Calculated properties

Within r2SCAN+rVV10, the band of the bend of OH bonded to Si (mixed with the Si-O stretch of OH bonded to Si; the lower in wavenumber of 2 such; one mode per cell) at the reacting site before the step Hf-O-H* + AlMe3 → Hf-O-AlMe2* + CH4 (earlier: HfCl4 binds at O-H and loses Cl as HCl, then H2O replaces the grafted group's Cl with OH, releasing HCl (three times)) on α-cristobalite SiO2(101) with a single-silanol density of 4.9 nm⁻² (1.6 nm² cell) (remark: not checked against measurements) is found to have an IR intensity per cell with the field normal to the surface of 5.1 km/mol.